Computed values

* IrIn2O6(001) surface [#136], 14.7 Å film: MACE-MPA-0 (machine-learned potential) surface energy 1.22 J/m²